First-principles data

AlIn2PSb2 (F222, #22) by DFT-r2SCAN => density of states N(E) averaged over approximately EF ± 0.2 eV 0.387 states/eV per atom
Cu4MgP2 (R-3m, #166), +2% uniaxial strain parallel to [11-20] by WC => density of states N(E) averaged over approximately EF ± 0.2 eV 0.140 states/eV per atom
Ga4N2PSb (R3m, #160) by OFR2 => density of states N(E) averaged over approximately EF ± 0.2 eV 0.183 states/eV per atom
Cu3Se2 (R32, #155), in the unit cell of Pd3Se2 by DFT (LDA) => density of states N(E) averaged over approximately EF ± 0.2 eV 1.009 states/eV per atom
ZrNi7 (P-6m2) by DFT (LDA) => density of states N(E) averaged over approximately EF ± 0.2 eV 1.601 states/eV per atom, spin polarization ratio near the Fermi energy -36.55 %, highest spin magnetic moment among all atomic sites 0.260 μ_B
Ni5Ru (Amm2, #38), +2.4% (010) biaxial strain by DFT-r2SCAN => density of states N(E) averaged over approximately EF ± 0.2 eV 1.203 states/eV per atom, spin polarization ratio near the Fermi energy -58.39 %, highest spin magnetic moment among all atomic sites 0.971 μ_B
Ag5Sc (C2/m, #12) by DFT-r2SCAN => density of states N(E) averaged over approximately EF ± 0.2 eV 0.454 states/eV per atom
Pt3V2 (Immm, #71), -3% (100) biaxial strain by AM05 => density of states N(E) averaged over approximately EF ± 0.2 eV 0.847 states/eV per atom
Cu3BaO4 (Cmmm, #65), +2.25% uniaxial strain parallel to [001] by PBEsol+SOC => density of states N(E) averaged over approximately EF ± 0.2 eV 0.338 states/eV per atom, largest single-atom μ_orb (magnitude) 0.039 μ_B
Al4CoPt2 (P4/mmm, #123) by DFT-PBEsol => density of states N(E) averaged over approximately EF ± 0.2 eV 0.455 states/eV per atom, spin polarization ratio near the Fermi energy -19.13 %, isotropic shear modulus μ (Hill approximation) 60.81 GPa, Hill-averaged Young's modulus 162.3 GPa, c11 264.3 GPa, c12 81.99 GPa
PtRh6Mg (C2/m, #12), at p = 5 GPa by rMS-RPBEl => density of states N(E) averaged over approximately EF ± 0.2 eV 1.062 states/eV per atom
Al2Pt2LaAg (P-3m1, #164) by DFT-PBEsol => density of states N(E) averaged over approximately EF ± 0.2 eV 0.518 states/eV per atom
Ag3CoSc4 (P4/mmm, #123), +1.2% uniaxial strain parallel to [001] by DFT-r2SCAN => density of states N(E) averaged over approximately EF ± 0.2 eV 0.676 states/eV per atom, spin polarization ratio near the Fermi energy 4.49 %, highest spin magnetic moment among all atomic sites 1.416 μ_B
Ti4Al (I4/mmm) by DFT (LDA) => density of states N(E) averaged over approximately EF ± 0.2 eV 1.349 states/eV per atom
V3S2Se4 (P3m1, #156) by PBEsol+SOC => density of states N(E) averaged over approximately EF ± 0.2 eV 0.501 states/eV per atom, highest spin magnetic moment among all atomic sites 0.798 μ_B, largest single-atom μ_orb (magnitude) 0.020 μ_B
Ga3AgZr2 (R-3m, #166) by LDA (VWN) => density of states N(E) averaged over approximately EF ± 0.2 eV 0.571 states/eV per atom